First-principles data

A S dopant on an O site next to a Cu interstitial defect in monoclinic HfO2 in P2_1/c (charge 0, spin 1/2, on the O site with 3 Hf at a mean 2.08 Å, about C1 symmetry, nucleus: Cu with 2 O at 1.98 to 2.31 Å, 1 S at 2.20 Å and 4 Hf at 2.65 to 2.84 Å, part of the defect and with the most spin) was studied in HSE06 (remark: transition-metal guests' couplings missed their lab check; this charge is never the stable one), where its ⁶³Cu isotropic hyperfine constant equals 2093 MHz and its ⁶³Cu anisotropic hyperfine constant b (A∥ = a + 2b) equals 43.9 MHz. A Cu dopant on a Hf site in hafnon (HfSiO4) (charge -2, spin 1/2, about C2v symmetry, nucleus: Cu with 4 O at 2.06 to 2.11 Å, part of the defect and with the most spin) was studied in HSE06 (remark: transition-metal guests' couplings missed their lab check; much of the isotropic part may be the PAW potential's error; the orbital term is left out, and may be large), where its ⁶³Cu isotropic hyperfine constant equals -255 MHz. Within HSE06, Cu on Zn's site next to In on Zn's site in wurtzite ZnO in P63mc (charge +1, spin 1/2, about C1 symmetry, nucleus: Cu with 4 O at 1.91 to 2.14 Å, part of the defect and with the most spin) (remark: transition-metal guests' couplings missed their lab check; much of the isotropic part may be the PAW potential's error; the orbital term is left out, and may be large) is found to have a ⁶³Cu isotropic hyperfine constant of -216 MHz. Within r²SCAN on HSE06 geometries, a Cu dopant on a Si site in 3C-SiC in F-43m (3C polytype, charge +1, spin 1, about C3v symmetry, nucleus: Cu with 4 C at 2.00 to 2.03 Å, part of the defect and with the most spin) (remark: transition-metal guests' couplings missed their lab check; much of the isotropic part may be the PAW potential's error; the orbital term is left out, and may be large) is found to have a ⁶³Cu isotropic hyperfine constant of -128 MHz.